Calculations on an O atom (bonded to 3 In; 2.84 Å from the defect) at interstitial H (charge -1; as a hydroxyl; nearest metals Ga at 2.3 Å, In at 2.3 Å, In at 2.6 Å, In at 2.9 Å and Ga at 2.9 Å) in a-In–Ga–Zn–O with cation ratio In:Ga:Zn = 3:2:1 with HSE06 on r²SCAN geometries (remark: such values missed their lab check; a learned potential made the glass; it may ionize in a larger cell; metals trap two of the electrons, and in HSE06 such forms are almost never as stable as charge +1) yield a ¹⁷O NMR quadrupolar coupling parameter C_Q of 5.92 MHz. Calculations on an O atom (bonded to 4 Ga; to 3 Ga without the defect; 3.25 Å from the defect) at interstitial H (charge -1; as a hydroxyl; nearest metals Ga at 2.3 Å, Ga at 2.5 Å, Ga at 2.6 Å, Zn at 2.7 Å and Ga at 2.9 Å) in a-GaZnO (Ga:Zn = 5:1) with HSE06 on r²SCAN geometries (remark: such values missed their lab check; a learned potential made the glass; metals trap two of the electrons; the sign means little, as η is near 1) yield a ¹⁷O NMR quadrupolar coupling parameter C_Q of -3.67 MHz. Calculations on an O atom (bonded to 1 Ga and 3 Zn; 3.61 Å from the defect) at an O vacancy holding two H (charge +2; as one H on metal and a hydroxyl; the missing O was bonded to 1 Ga and 3 Zn; nearest metals Ga at 1.7 Å, Zn at 2.1 Å, Zn at 2.1 Å, Zn at 2.3 Å and Zn at 3.4 Å) in a-GaZnO (Ga:Zn = 1:5) with r²SCAN (remark: such values missed their lab check; a learned potential made the glass) yield a ¹⁷O NMR quadrupolar coupling parameter C_Q of 1.65 MHz and a quadrupolar asymmetry of 0.54. Calculations on an O atom (neighbours Ga at 1.77 Å (which has 4 O), Zn at 1.97 Å (3 O), Zn at 2.01 Å (5 O); 2.84 Å from the defect) at interstitial H (charge -1; as H on metal; nearest metals Zn at 1.7 Å, Zn at 1.7 Å, Zn at 3.2 Å, Ga at 3.3 Å and Ga at 3.3 Å) in a-GaZnO (Ga:Zn = 1:1) with HSE06 on r²SCAN geometries (remark: such values missed their lab check; a learned potential made the glass; usually not the lowest form at this charge; the sign means little, as η is near 1) yield a ¹⁷O NMR quadrupolar coupling parameter C_Q of -3.45 MHz and a quadrupolar asymmetry of 0.95. With LAK on r²SCAN geometries, we obtain for an O atom (bonded to 3 Ga; 2.61 Å from the defect) at an O vacancy (charge 0; the missing O was bonded to 2 Ga and 1 Zn; nearest metals Ga at 1.2 Å, Ga at 1.5 Å, Zn at 2.7 Å, Ga at 3.5 Å and Zn at 3.6 Å) in amorphous Ga-Zn oxide (Ga:Zn = 2:1) (remark: such values missed their lab check; a learned potential made the glass; includes a lasting rearrangement of the glass) a ¹⁷O NMR quadrupolar coupling parameter C_Q of 5.09 MHz. With r²SCAN, we obtain for an O atom (bonded to 1 In and 3 Ga; to 1 In and 2 Ga without the defect; 2.70 Å from the defect) at an O vacancy with two H 3.9 and 4.1 Å away (charge 0; as two H on metals; the missing O was bonded to 3 Ga; the metals nearest to the vacant site are Ga at 2.1 Å, Ga at 2.1 Å, Ga at 2.8 Å, Ga at 2.9 Å and Ga at 2.9 Å) in amorphous In-Ga oxide (In:Ga = 1:5) (remark: such values missed their lab check; a learned potential made the glass; includes a lasting rearrangement of the glass) a ¹⁷O NMR quadrupolar coupling parameter C_Q of 2.13 MHz and a quadrupolar asymmetry of 0.70. With LAK on r²SCAN geometries, we obtain for an O atom (bonded to 2 In and 2 Ga; 3.01 Å from the defect) at interstitial H (charge -1; as a hydroxyl; nearest metals Ga at 2.4 Å, Ga at 2.5 Å, In at 2.6 Å, Ga at 2.7 Å and In at 2.9 Å) in a-In–Ga–Zn–O with cation ratio In:Ga:Zn = 2:3:1 (remark: such values missed their lab check; a learned potential made the glass; it may ionize in a larger cell; metals trap two of the electrons, and in HSE06 such forms are almost never as stable as charge +1) a ¹⁷O NMR quadrupolar coupling parameter C_Q of 3.20 MHz. With LAK on r²SCAN geometries, we obtain for an O atom (bonded to 1 In and 2 Ga; 3.10 Å from the defect) at interstitial H (charge +1; as a hydroxyl; nearest metals Ga at 2.4 Å, Ga at 2.5 Å, In at 2.5 Å, Ga at 2.6 Å and In at 2.8 Å) in a-InGaO (In:Ga = 1:2) (remark: such values missed their lab check; a learned potential made the glass; the sign means little, as η is near 1) a ¹⁷O NMR quadrupolar coupling parameter C_Q of -4.52 MHz. With r²SCAN, we obtain for an O atom (bonded to 3 In; 3.55 Å from the defect) at interstitial H (charge -1; as H on metal; nearest metals In at 1.8 Å, In at 1.8 Å, In at 3.2 Å, In at 3.5 Å and In at 3.6 Å) in amorphous In-Zn oxide (In:Zn = 2:1) (remark: such values missed their lab check; a learned potential made the glass; usually not the lowest form at this charge; includes a lasting rearrangement of the glass) a ¹⁷O NMR quadrupolar coupling parameter C_Q of 5.93 MHz and a quadrupolar asymmetry of 0.42. Calculations on an O atom (bonded to 1 In, 1 Ga and 1 Zn; 3.60 Å from the defect) at an O vacancy (charge 0; the missing O was bonded to 1 In, 1 Ga and 1 Zn; nearest metals Ga at 1.7 Å, In at 1.8 Å, Zn at 1.9 Å, Ga at 3.7 Å and In at 4.0 Å) in amorphous In-Ga-Zn oxide (In:Ga:Zn = 1:2:1) with HSE06 on r²SCAN geometries (remark: such values missed their lab check; a learned potential made the glass) yield a ¹⁷O NMR quadrupolar coupling parameter C_Q of 5.50 MHz. With HSE06 on r²SCAN geometries, we obtain for an O atom (bonded to 3 Ga; 3.31 Å from the defect) at interstitial H (charge -1; as a hydroxyl; nearest metals Ga at 2.3 Å, Ga at 2.5 Å, Ga at 2.5 Å, Zn at 3.0 Å and Zn at 3.5 Å) in a-GaZnO (Ga:Zn = 1:2) (remark: such values missed their lab check; a learned potential made the glass; metals trap two of the electrons, and in HSE06 such forms are almost never as stable as charge +1) a ¹⁷O NMR quadrupolar coupling parameter C_Q of 6.25 MHz. With HSE06 on r²SCAN geometries, we obtain for an O atom (bonded to 1 In and 3 Zn; 3.25 Å from the defect) at interstitial H (charge +1; as a hydroxyl; nearest metals Zn at 2.3 Å, Zn at 2.4 Å, Zn at 2.6 Å, Zn at 2.6 Å and Zn at 2.6 Å) in a-InZnO (In:Zn = 1:2) (remark: such values missed their lab check; a learned potential made the glass; the sign means little, as η is near 1) a ¹⁷O NMR quadrupolar coupling parameter C_Q of 1.45 MHz. Calculations on an O atom (bonded to 3 Ga at 1.85 to 1.87 Å) in a-InGaO (In:Ga = 2:1) (no defects, quench #5) with r²SCAN (remark: such values missed their lab check; a learned potential made the glass) yield a ¹⁷O NMR quadrupolar coupling parameter C_Q of 5.11 MHz and a quadrupolar asymmetry of 0.60. Calculations on an O atom (bonded to 1 In, 2 Ga and 1 Zn; 3.78 Å from the defect) at interstitial H (charge +1; as a hydroxyl; nearest metals Ga at 2.3 Å, Ga at 2.4 Å, Zn at 2.5 Å, Zn at 2.6 Å and Ga at 3.1 Å) in amorphous In-Ga-Zn oxide (In:Ga:Zn = 1:4:1) with LAK on r²SCAN geometries (remark: such values missed their lab check; a learned potential made the glass) yield a ¹⁷O NMR quadrupolar coupling parameter C_Q of -4.27 MHz. With r²SCAN, we obtain for an O atom (bonded to 4 In at 2.12 to 2.43 Å) in a-InZnO (In:Zn = 5:1) (no defects, quench #4) (remark: such values missed their lab check; a learned potential made the glass) a ¹⁷O NMR quadrupolar coupling parameter C_Q of 1.59 MHz and a quadrupolar asymmetry of 0.38. With LAK on r²SCAN geometries, we obtain for an O atom (bonded to 2 In, 1 Ga and 1 Zn; to 1 In, 1 Ga and 1 Zn without the defect; 2.96 Å from the defect) at an O vacancy holding two H (charge +2; as one H on metal and a hydroxyl; the missing O was bonded to 4 In; nearest metals In at 2.1 Å, In at 2.5 Å, In at 2.6 Å, In at 3.1 Å and In at 3.7 Å) in a-In–Ga–Zn–O with cation ratio In:Ga:Zn = 3:1:1 (remark: such values missed their lab check; a learned potential made the glass; the sign means little, as η is near 1) a ¹⁷O NMR quadrupolar coupling parameter C_Q of -2.46 MHz. With HSE06 on r²SCAN geometries, we obtain for an O atom (bonded to 3 Ga; 3.43 Å from the defect) (the lower in coupling of 2 such) at interstitial H (charge -1; as H on metal; nearest metals Ga at 1.7 Å, Ga at 1.8 Å, Ga at 2.6 Å, Ga at 2.9 Å and Ga at 3.2 Å) in amorphous Ga2O3 (a-Ga2O3) (remark: such values missed their lab check; a learned potential made the glass; usually not the lowest form at this charge) a ¹⁷O NMR quadrupolar coupling parameter C_Q of 4.17 MHz. Calculations on an O atom (bonded to 2 In and 2 Zn; 2.70 Å from the defect) at an O vacancy with one H 2.7 Å away (charge -1; as H on metal; the missing O was bonded to 1 In, 1 Ga and 1 Zn; the metals nearest to the vacant site are Ga at 1.6 Å, Zn at 1.7 Å, In at 2.3 Å, Zn at 3.2 Å and Zn at 3.7 Å) in a-In–Ga–Zn–O with cation ratio In:Ga:Zn = 5:1:6 with HSE06 on r²SCAN geometries (remark: such values missed their lab check; a learned potential made the glass; it may ionize in a larger cell; metals trap two of the electrons, and in HSE06 such forms are almost never as stable as charge +1; the sign means little, as η is near 1) yield a ¹⁷O NMR quadrupolar coupling parameter C_Q of 3.26 MHz.